Simulation summary

According to DD-PBE0 on HSE06 geometries, a Li–S defect pair (Li_Ga–S_N) in wurtzite GaN (charge 0, spin 1/2, about Cs symmetry, nucleus: S with 3 Ga at 2.23 to 2.25 Å and 1 Li at 2.25 Å, part of the defect, 3.19 Å from the atom with the most spin) has a CQ(³³S) of 8.00 MHz and a local spin population from Voronoi analysis of 0.032 electrons.